DFT results

According to r2SCAN+rVV10, YNiO3 in Pnma (remark: doubtful: it includes the strain energy of another functional's geometry) has a formation energy from the elements of -2.6 eV/atom.

At the SCAN level, tetragonal BaSrZrSnO<sub>6</sub> in P4<sub>2</sub>/mmc, No. 131 (remark: doubtful: it includes the strain energy of another functional's geometry) shows a formation energy from the elements of -3.1 eV/atom.